First-principles data

| crystal | symmetry | case | method | remark | configuration-coordinate difference ΔQ between the q = 0 and q = -1 equilibrium geometries [amu^½ Å] | peak atomic displacement for the 0/-1 charge-state pair [Å] |
|---|---|---|---|---|---|---|
| HfSiO4 | I41/amd | interstitial H, net spin 1 μB at charge 0 and 0 μB at charge -1 | DFT-HSE06 | one charge is never the lowest (negative U) | 2.91 | 0.67 |